r2SCAN predicts that Ga$_{3}$GeSc$_{4}$ (space group #25) has an atomic volume of 19.7 Å³/atom.
HISS predicts that alpha-OSn (space group #129) (+1.2% shear strain between [001] and [110]) has a calculated smallest direct gap of 2.963 eV. As measured, unstrained OSn (P4/nmm) has a smallest direct gap of 2.27 eV.
SOGGA gives CoMn$_{2}$Ni$_{3}$ (space group #65) an atomic volume of 10.7 Å³/atom.
PBEsol predicts that Al$_{6}$As$_{8}$GaSc (space group #156) has a formation energy from the elements of -0.45 eV atom⁻¹.
DD-RSH-CAM predicts that C$_{2}$H$_{6}$Zn (space group #14) has a calculated smallest direct gap of 7.396 eV.
r2SCAN+rVV10 predicts that MoW2Se4Te2 (space group P3m1) has an atomic volume of 22.9 Å³/atom.
r2SCAN gives BiF$_{6}$Tl (space group #225) a conduction-band effective mass of 0.43 m_0.
HSE06 predicts that Bi$_{3}$Cu$_{2}$Ge$_{2}$P (space group #5) (on the lattice of Cu2Sn2PBi3) has a calculated band gap of 0.00 eV.
PBEsol predicts that Li$_{2}$Na$_{2}$SeTe (space group #99) has an atomic volume of 22.1 Å³/atom.
r2SCAN gives Bi$_{2}$O$_{10}$PTa (space group #69) (at 8 GPa) a calculated band gap of 0.00 eV.
CAM-B3LYP gives O$_{6}$Pd$_{3}$Zn (space group #65) (remark: doubtful) a calculated band gap of 3.97 eV.
rSCAN gives Cs3TaSe4 (space group I-42m) a conduction-band effective mass of 0.93 m_0.